With r2SCAN meta-GGA, we obtain for O replacing F (site 4 of 6) in CrInBF6 (#1) (4.17% O-doped) a lattice constant a of 4.764 Å, a lattice constant b of 5.407 Å, a lattice constant c of 5.596 Å, a mean distance from the doped site to its nearest neighbour of 1.389 Å and a change in volume per atom of -7.184 %. Calculations on Bi replacing Ge in L12 Ni3Ge (1/8 substitution) with r2SCAN meta-GGA yield a lattice constant a of 3.566 Å, a mean distance from the doped site to its 12 nearest neighbours of 2.610 Å and a change in volume per atom of 2.885 %. Calculations on Rh replacing Co in Co2SrPAs (#107) (1/10 substitution) with DFT (PBEsol) yield a lattice constant a of 3.809 Å, a lattice constant c of 11.61 Å, a mean distance from the doped site to its 4 nearest neighbours of 2.350 Å and a change in volume per atom of 1.308 %. With r2SCAN meta-GGA, we obtain for InCu3Ga4O8 (Pmm2) a lattice constant a of 2.959 Å, a lattice constant b of 11.92 Å and a lattice constant c of 5.155 Å. With r²SCAN+rVV10, we obtain for Ti replacing Se (site 1 of 2) in 3R-GaSe (1/14 substitution) a lattice constant a of 3.768 Å, a lattice constant c of 22.86 Å, a mean distance from the doped site to its 3 nearest neighbours of 2.672 Å and a change in volume per atom of -4.470 %. With r²SCAN+D3(BJ), we obtain for Se replacing Te (site 2 of 2) in BiTe2Br4 (#2) (1/8 substitution) a lattice constant a of 7.258 Å, a lattice constant b of 7.605 Å, a lattice constant c of 9.411 Å, a mean distance from the doped site to its 2 nearest neighbours of 2.520 Å and a change in volume per atom of 1.725 %. With r2SCAN meta-GGA, we obtain for Te replacing Se (site 2 of 2) in SnCdAg2SSe3 (#8) (1/12 substitution) a lattice constant a of 8.368 Å, a lattice constant b of 8.509 Å, a lattice constant c of 7.432 Å, a mean distance from the doped site to its 4 nearest neighbours of 2.776 Å and a change in volume per atom of 1.202 %. With r2SCAN meta-GGA, we obtain for Nb substituting for Ni in gamma′-Ni3Al (Pm-3m) (1 in 24) a lattice constant a of 3.556 Å, a mean distance from the doped site to its 12 nearest neighbours of 2.577 Å and a change in volume per atom of 2.538 %. With r²SCAN+rVV10, we obtain for GeSb4Se7 (#164) a lattice constant a of 4.018 Å and a lattice constant c of 22.56 Å. With r2SCAN meta-GGA, we obtain for Sc substituting for Ti in TiV5 (C2/m) (1 in 4) a lattice constant a of 4.374 Å, a lattice constant b of 12.76 Å, a lattice constant c of 3.038 Å, a mean distance from the doped site to its 14 nearest neighbours of 2.913 Å and a change in volume per atom of 1.742 %. Calculations on Sc2Mn3Al intermetallic (#166) with DFT (PBEsol) yield a lattice constant a of 4.829 Å, a lattice constant c of 12.65 Å, a density of 5.495 g/cm³, a mean distance to the nearest neighbour of 2.576 Å and a mean distance from Mn to its 12 nearest neighbours of 2.682 Å. With r2SCAN meta-GGA, we obtain for In substituting for Sn in SrCaPd4Sn2 (P-6m2) (1 in 8) a lattice constant a of 4.593 Å, a lattice constant c of 9.770 Å, a mean distance from the doped site to its 6 nearest neighbours of 2.733 Å and a change in volume per atom of -0.212 %. Calculations on Al replacing Sn in gold tin arsenide (AuSnAs) (#156) (1/9 substitution) with r2SCAN meta-GGA yield a lattice constant a of 3.941 Å, a lattice constant c of 4.786 Å, a mean distance from the doped site to its 6 nearest neighbours of 2.635 Å and a change in volume per atom of -1.160 %. With r2SCAN meta-GGA, we obtain for ordered Hf0.5Ti1.5Ga (#26) a lattice constant a of 3.502 Å, a lattice constant b of 8.342 Å and a lattice constant c of 7.143 Å. With r2SCAN meta-GGA, we obtain for Ga replacing In in Ti2In intermetallic (#63) (1/12 substitution) a lattice constant a of 3.126 Å, a lattice constant b of 14.50 Å, a lattice constant c of 4.815 Å, a mean distance from the doped site to its 12 nearest neighbours of 2.928 Å and a change in volume per atom of -1.046 %. With r2SCAN meta-GGA, we obtain for barium strontium indium oxide (BaSr2InO) (#123) a lattice constant a of 5.210 Å and a lattice constant c of 5.507 Å.